Computed values

According to r2SCAN+rVV10, CdF2(110)/AlN(11-20) has a work of separation W_sep of 2.09 J m⁻², a minimum atom–atom distance between film and substrate of 1.74 Å and an interface dipole potential of -0.0216 eV.
According to r2SCAN+rVV10, Pt(111)/SnO2(101) (remark: this method failed a lab check: work of separation) has a work of separation W_sep of 2.29 J m⁻².
According to r2SCAN+rVV10, PdF4(110)/Si(111) has a work of separation W_sep of 4.21 J m⁻², a minimum atom–atom distance between film and substrate of 1.59 Å and an interface dipole potential of 3.96 eV.
At the r2SCAN+rVV10 level, MnO(100)/InP(110) shows a work of separation W_sep of 0.564 J m⁻², a minimum atom–atom distance between film and substrate of 2.66 Å and an interface dipole potential of -0.429 eV.
At the r2SCAN+rVV10 level, ZnGeP2(101)/GaAs(110) shows a work of separation W_sep of 0.877 J m⁻², a minimum atom–atom distance between film and substrate of 2.30 Å and an interface dipole potential of 0.407 eV.
According to r2SCAN+rVV10, BaNbO3(111)/Tl2BeF4(100) (remark: this method failed a lab check: work of separation) has a work of separation W_sep of 1.66 J m⁻².
At the r2SCAN+rVV10 level, PtIn2(111)/MoP(10-10) shows a work of separation W_sep of 1.49 J m⁻², a minimum atom–atom distance between film and substrate of 2.49 Å and a CPD of -1.14 eV.
At the r2SCAN+rVV10 level, Sn(101)/Mo3Ge(111) shows a work of separation W_sep of 3.14 J m⁻², a minimum atom–atom distance between film and substrate of 2.75 Å and a CPD of 0.144 eV.
According to r2SCAN+rVV10, Y6WO12(10-11)/hexagonal BN(0001) has a work of separation W_sep of 0.826 J m⁻², a minimum atom–atom distance between film and substrate of 1.49 Å and an interface dipole potential of -1.41 eV.
According to r2SCAN+rVV10, RbLaSe2(0001)/GaAs(111)B, fit 2 has a work of separation W_sep of 0.581 J m⁻², a minimum atom–atom distance between film and substrate of 2.53 Å and an interface dipole potential of -3.71 eV.
At the r2SCAN+rVV10 level, Ti2O(0001)/CoSi2(111), fit 2 shows a work of separation W_sep of 4.49 J m⁻², a minimum atom–atom distance between film and substrate of 2.45 Å and a CPD of -0.385 eV.
According to r2SCAN+rVV10, TiIr3(111)/Pt(111) has a work of separation W_sep of 5.33 J m⁻², a minimum atom–atom distance between film and substrate of 2.70 Å and a CPD of -0.853 eV.
At the r2SCAN+rVV10 level, TiC(100)/Ba2TiO4(001) (remark: this method failed a lab check: work of separation) shows a work of separation W_sep of 0.628 J m⁻².
According to r2SCAN+rVV10, hexagonal La(0001)/GaPO4(0001) (remark: this method failed a lab check: work of separation) has a work of separation W_sep of 4.02 J m⁻².
At the r2SCAN+rVV10 level, RbHoO2(0001)/SrIn2O4(100) shows a work of separation W_sep of 1.39 J m⁻² and a minimum atom–atom distance between film and substrate of 2.59 Å.
According to r2SCAN+rVV10, ZnSe(110)/TiO2(112) (I41/amd), fit 2 has a work of separation W_sep of 0.506 J m⁻², a minimum atom–atom distance between film and substrate of 1.96 Å and an interface dipole potential of -0.144 eV.